Q: What does RPBE//r²SCAN+rVV10 give for the reaction O-HfCl2(OH)* + H2O → O-HfCl(OH)2* + HCl (co-reactant's ligand exchange; following O-H* + HfCl4 → O-HfCl3* + HCl and then O-HfCl3* + H2O → O-HfCl2(OH)* + HCl; the grafted Hf is bonded to one O and one OH of the surface) on α-cristobalite SiO2(101) surface with a single-silanol density of 4.9 nm⁻² (surface cell area 1.63 nm²) (remark: r2SCAN+rVV10 missed its lab check on barriers)?
A: The activation energy from the adsorbed state is 0.88 eV, the apparent activation energy (TS relative to the separated reactants) is 0.47 eV, the E_b,rev referenced to the adsorbed products is 0.31 eV and the overall kinetic barrier for reaction and desorption (largest cumulative climb between any state and a later one) is 0.88 eV.

Task: estimate the rev-vdW-DF2 result for Si-terminated tetragonal MoSi2(112) with adsorbed cyclo[CH(SiH3)CHCHCHCH].
Answer: ΔZPE of adsorption 0.03 eV, net charge of the adsorbed species by Bader analysis -1.05 e, work function change upon adsorption at one adsorbate per 1.24 nm² -0.20 eV and wavenumber of the stiffest harmonic adsorbate mode 3109 cm⁻¹